OH⁻-mediated Si–Ge bond scission in the SiGe model cluster SiF3-Ge(SiH3)3 in water, associative pathway, 3 additional explicit waters, etchant concentration 1 mol/L / r2SCAN-D4/SMD//B3LYP-D4 (remark: this method missed its lab check) / ΔG(INT1, adduct) at 25 °C relative to separated reactants -73.8 kJ/mol / Gibbs energy of the Si–Ge cleavage transition state (TS2) at 25 °C measured from the reactants at infinite separation -51.8 kJ/mol / ΔG of the second intermediate vs. separated reactants (bond broken, new group bound to the center, 25 °C) -70.7 kJ/mol / ΔG(isolated reactants → TS3) at 25 °C with the Si-O bond forming in TS3 -59.2 kJ/mol / Gibbs free energy of intermediate 3 (bond cleaved, new group on the central atom) relative to the separated reactants at 25 °C -70.8 kJ/mol / Gibbs free energy of INT4 relative to the separated reactants (bond broken, new group on the centre) at 25 °C -70.2 kJ/mol
the aqueous cleavage of the Ga-N bond of Ga(OH)2(H2O)-NHGa(OH)2(H2O) (a cluster model of GaN) by HF2⁻, 3 further explicit waters, etchant at 1 mol/L, a path on which the metal first binds the new group / r2SCAN-D4/SMD//B3LYP-D4 (remark: this method missed its lab check; includes the metal's uptake of water; the metal may hold too few waters; forms with a further bridge, which can be much lower, were left out) / free energy of intermediate 1 (bond not yet cleaved, new ligand other than water bound to the metal) at 25 °C with respect to the separated reactants -33.0 kJ/mol / Gibbs free energy of TS2 (Ga–F bond formation and 2 H transfers) relative to the separated reactants at 25 °C -23.2 kJ/mol / relative Gibbs energy of TS3 (Ga-N scission, 25 °C, separated reactants = 0) 8.2 kJ/mol
HF2⁻-mediated Sn–O bond scission in the SnO2 model cluster Sn(OH)3-OSn(OH)3 in water, no additional explicit waters, 1 M etchant, path with the incoming group binding the metal first / ωB97M-V/SMD//B3LYP-D4 (remark: this method missed its lab check; includes the metal's uptake of water; the metal may hold too few waters; with so few waters the separated reactants lie too high, so the etchant seems too reactive; forms with a further bridge, which can be much lower, were left out) / free energy of intermediate 1 (bond not yet cleaved, new ligand other than water bound to the metal) at 25 °C with respect to the separated reactants -60.5 kJ/mol / free energy of the second transition state (formation of the Sn–F bond) relative to the isolated reactants at 25 °C -26.2 kJ/mol / Gibbs free energy of the second intermediate (bond intact, new non-water ligand on the metal) relative to the separated reactants at 25 °C -96.7 kJ/mol / ΔG(separated reactants → H-transfer TS3) at 25 °C -44.0 kJ/mol
aqueous reaction of H3PO4 with Si(NHSiH3)F2–NHSiH3 (a molecular model of silicon nitride) to cleave the Si–N linkage, associative pathway, 3 additional explicit waters, etchant concentration 1 mol/L / ωB97M-V/C-PCM//B3LYP-D4 (remark: this method missed its lab check) / ΔG(INT1, adduct) at 25 °C relative to separated reactants 30.4 kJ/mol
the aqueous oxidation of the Si-Sn bond of SiH3-SnH3 (a cluster model of SiGeSn) by HO2⁻, 3 further explicit waters, etchant at 1 mol/L, multistep oxidation / ωB97M-V/SMD//B3LYP-D4 (remark: this method missed its lab check) / ΔG(INT1, adduct) at 25 °C relative to separated reactants 18.3 kJ/mol / ΔG of the second intermediate vs. separated reactants (bond broken, new group bound to the center, 25 °C) -8.7 kJ/mol / Gibbs free energy of TS3 relative to separated reactants, Sn-O bond formation with O-O cleavage, at 25 °C 27.0 kJ/mol
Ga–As bond-breaking step in the wet etching of GaAs (modeled by the Ga(OH)2(H2O)-AsH2 cluster) by CH3COOH(aq), 3 additional explicit water molecules, 1 M etchant, pathway in which the metal first binds the incoming group / ωB97M-V/SMD//B3LYP-D4 (remark: this method missed its lab check; includes the metal's uptake of water; the metal may hold too few waters) / free energy of intermediate 1 (bond not yet cleaved, new ligand other than water bound to the metal) at 25 °C with respect to the separated reactants -16.6 kJ/mol / relative free energy of the second transition structure (H transfer) at 25 °C, with the sum of the isolated reactants set to zero 60.9 kJ/mol
breaking of the Si-O bond of Si(OH)2F-OH with H3PO4 as the aqueous etchant, associative pathway, 3 additional explicit waters, etchant concentration 1 mol/L / PBE0-D3(BJ)/SMD//B3LYP-D4 (remark: this method missed its lab check) / ΔG(INT1, adduct) at 25 °C relative to separated reactants 18.0 kJ/mol